Within RPBE//rev-vdW-DF2, the reaction Rh(acac)(cod)* → Rh(acac)* + cod* on Rh(111) precovered with 3.8 NH per nm² (1.57 nm² cell, acac: acetylacetonate, cod: 1,5-cyclooctadiene) (remark: the clean surface's value is doubtful; DFT didn't follow the whole path) is found to have an energy of the transition state less that on the clean surface, both relative to the gas of 1.03 eV.
Within r2SCAN+rVV10//rev-vdW-DF2, the reaction Ru(Cp)* → Ru(cyclo[CCHCHCHCH])* + H* on Ru(0001) precovered with 3.9 N per nm² (1.02 nm² cell) (remark: the same calculation in rev-vdW-DF2 missed its lab check on clean surfaces' barriers; the layer rearranges into a higher form than its reference, and a lower one may exist; the search may have missed a lower arrangement of the layer; it binds differently on the clean surface) is found to have an energy of the transition state less that on the clean surface, both relative to the gas of 0.27 eV.
the reaction Mo((CH3)3CN)2(N(CH3)2)2* → Mo(CH3C(CH2)(CH3)N)((CH3)3CN)(N(CH3)2)2* + H* on Mo(110) precovered with 14.3 Zn per nm² (1.75 nm² cell) was studied in rev-vdW-DF2 (remark: this method missed its lab check on clean surfaces' barriers; it binds differently on the clean surface), where its energy of the transition state less that on the clean surface, both relative to the gas equals 4.57 eV.
Within r2SCAN+rVV10//rev-vdW-DF2, the reaction Ir(EtCp)(chd)* → Ir(chd)* + (EtCp)* on Ir(111) precovered with 1.2 (EtCp) per nm² (1.61 nm² cell, chd: 1,3-cyclohexadiene) (remark: the same calculation in rev-vdW-DF2 missed its lab check on clean surfaces' barriers; DFT didn't follow the whole path; the saddle is mainly another motion than the bond's breaking; the clean surface's value is doubtful) is found to have an energy of the transition state less that on the clean surface, both relative to the gas of 0.64 eV.
Within optB88-vdW//rev-vdW-DF2, the reaction Cu(hfac)2* → Cu(hfac)* + hfac* on Al-terminated θ-CuAl2(001) precovered with 15.9 Al per nm² (1.83 nm² cell, hfac: hexafluoroacetylacetonate) (remark: the same calculation in rev-vdW-DF2 missed its lab check on clean surfaces' barriers; it binds differently on the clean surface) is found to have an energy of the transition state less that on the clean surface, both relative to the gas of 1.37 eV.
Within r2SCAN+rVV10//rev-vdW-DF2, the reaction Mo(N(CH3)2)4* → Mo(CH3NCH2)(N(CH3)2)3* + H* on Si-terminated tetragonal MoSi2(112) precovered with 15.7 Si per nm² (1.65 nm² cell) (remark: the same calculation in rev-vdW-DF2 missed its lab check on clean surfaces' barriers; the barrier may be too high, as the path starts above the reactants' lowest state; the layer rearranges into a lower form than its reference; the search may have missed a lower arrangement of the layer; the layer is metastable; the clean surface's value is doubtful; it binds differently on the clean surface) is found to have an energy of the transition state less that on the clean surface, both relative to the gas of -1.20 eV.
the reaction cyclo[CCCHCHCH]* → CHCHCCCH* on Co/Si-terminated CoSi(100) precovered with 16.2 Si per nm² (1.17 nm² cell) was studied in RPBE//rev-vdW-DF2 (remark: the barrier may be far too high, as the path may not begin at the reactant's lowest pose; the surface itself rearranges; the layer rearranges into a lower form than its reference; the layer is metastable), where its energy of the transition state less that on the clean surface, both relative to the gas equals 0.24 eV.